DFT results

* NiAgK2Cl6 (I4/m): r2SCAN+U shifted to the HSE06 gap theoretical onset above band gap 0.33 eV, onset of direct absorption at 10 per μm 1.30 eV, direct absorption at 589 nm 22 per μm, efficiency of an ideal solar cell 0.5 μm thick by direct absorption 18.2 %
* CaAuSe2O6 (C2/c): r2SCAN shifted to the HSE06 gap theoretical onset above band gap 0.03 eV, onset of direct absorption at 10 per μm 2.36 eV, direct absorption at 589 nm 0.00 per μm, efficiency of an ideal solar cell 0.5 μm thick by direct absorption 3.8 %
* TlCuTcBr6 (P312): r2SCAN+rVV10 shifted to the HSE06 gap theoretical onset above band gap 0.05 eV, onset of direct absorption at 10 per μm 1.28 eV, direct absorption at 589 nm 3.4 per μm, efficiency of an ideal solar cell 0.5 μm thick by direct absorption 27.5 %
* Ti3SIBr6 (P3m1): r2SCAN+U+rVV10 shifted to the HSE06 gap theoretical onset above band gap 0.26 eV, onset of direct absorption at 10 per μm 3.55 eV, direct absorption at 589 nm 0.00 per μm, efficiency of an ideal solar cell 0.5 μm thick by direct absorption 15.8 %
* C34H30N4O12 (P-1): r2SCAN+rVV10 shifted to the HSE06 gap theoretical onset above band gap 0.08 eV, onset of direct absorption at 10 per μm 2.85 eV, direct absorption at 589 nm 0.00 per μm, efficiency of an ideal solar cell 0.5 μm thick by direct absorption 11.1 %
* AgF (argentous fluoride) (P63/mmc): r2SCAN shifted to the HSE06 gap theoretical onset above band gap 1.15 eV, onset of direct absorption at 10 per μm 3.69 eV, direct absorption at 589 nm 0.00 per μm, efficiency of an ideal solar cell 0.5 μm thick by direct absorption 4.8 %
* LaPuO2Br2 (P4mm): r2SCAN+rVV10 shifted to the HSE06 gap theoretical onset above band gap 0.06 eV, onset of direct absorption at 10 per μm 5.75 eV, direct absorption at 589 nm 0.00 per μm, efficiency of an ideal solar cell 0.5 μm thick by direct absorption 7.6 %
* AlNiAtO6 (P42nm): r2SCAN+U shifted to the HSE06 gap theoretical onset above band gap 0.33 eV, onset of direct absorption at 10 per μm 1.92 eV, direct absorption at 589 nm 21 per μm, efficiency of an ideal solar cell 0.5 μm thick by direct absorption 22.7 %
* FeKRbO3 (P-1): r2SCAN+U shifted to the HSE06 gap theoretical onset above band gap 0.01 eV, onset of direct absorption at 10 per μm 2.87 eV, direct absorption at 589 nm 0.00 per μm, efficiency of an ideal solar cell 0.5 μm thick by direct absorption 12.5 %
* EuCN2 (europium(II) carbodiimide) (Pnma): r2SCAN shifted to the HSE06 gap theoretical onset above band gap 0.32 eV, onset of direct absorption at 10 per μm 2.87 eV, direct absorption at 589 nm 0.00 per μm, efficiency of an ideal solar cell 0.5 μm thick by direct absorption 8.7 %
* TiCrF6 (I4/mmm): r2SCAN+U shifted to the HSE06 gap theoretical onset above band gap 0.98 eV, onset of direct absorption at 10 per μm 3.23 eV, direct absorption at 589 nm 0.39 per μm, efficiency of an ideal solar cell 0.5 μm thick by direct absorption 7.9 %
* RuSbP (Pmn21): r2SCAN shifted to the HSE06 gap theoretical onset above band gap 0.64 eV, onset of direct absorption at 10 per μm 1.53 eV, direct absorption at 589 nm 21 per μm, efficiency of an ideal solar cell 0.5 μm thick by direct absorption 12.5 %